First-principles data

Al1 V3 Zr2 [P63/mmc] was studied in DFT-r2SCAN, where its enthalpy of formation equals -0.15 eV per atom.